Computed values

[vdW-DF-cx] C1 O2 in No. 136: conduction-band effective mass = 0.75 m_e